Simulation summary

crystal	space group	method	remark	energy relative to the composition-weighted average of ZrCoBi and ZrCoSb in their F4̄3m forms [meV atom⁻¹]
Zr2Co2BiSb	P-4m2	LDA	doubtful: it includes the strain energy of another functional's geometry	2.951